Computed values

[r2SCAN meta-GGA] ZrNbAl4 (F-43m), under biaxial strain of +1% in the (001) plane (remark: without LO-TO splitting): maximum zone-center phonon frequency (no LO-TO splitting) = 512 cm-1
[PET-OMat-S (machine-learned potential)] CoNi2Cu (R-3m) (remark: without LO-TO splitting): maximum zone-center phonon frequency (no LO-TO splitting) = 289 cm-1
[DFT (PBEsol)] Ga2AlN3 (I-4m2), -0.75% biaxial strain in the (110) plane (remark: without LO-TO splitting): maximum zone-center phonon frequency (no LO-TO splitting) = 738 cm-1
[PET-MAD-S 1.6 (machine-learned potential)] Ta2Ru (I4/mmm) (remark: without LO-TO splitting): maximum zone-center phonon frequency (no LO-TO splitting) = 212 cm-1